| Compound | Space group | System | Functional | Quadrupole coupling constant C_Q(²⁷Al) [MHz] | Voronoi spin population of the atom [electrons] |
|---|---|---|---|---|---|
| α-Al2O3 | R-3c | Si on Al's site next to a vacancy of O, charge -2, spin 1/2, about C1 symmetry, nucleus: Al with 5 O at 1.79 to 2.16 Å, 2.33 Å from the atom with the most spin | PBEsol on HSE06 geometries | -14.1 | 0.050 |